First-principles data

We ran r²SCAN on HoTa3O9 [P21/m] and found that its atomic volume is 12.3 Å³ per atom.
When Sr2BeP2 [Cmc21] is calculated with r²SCAN, the formation energy from the elements is -1.06 eV atom⁻¹.